Simulation summary

Formula, Symmetry, Functional, Calculated minimum direct band gap [eV], expt.
ordered Ga0.8Al0.2N, No. 44, r²SCAN+D3(BJ), 2.643, "Ga0.8Al0.2N (alloy, P63mc): optical gap = 3.88 eV (film, n-type, on sapphire, from transmission cut-off near 320 nm, nominal composition, optical transmission)"
Ag2HgGeSe2Te2, No. 42, DFT-HSE06, 0.370, -
AgLaTiO4, No. 129, N12, 1.300, -
KYIn2I5Cl, No. 1, DFT-HSE06, 3.541, -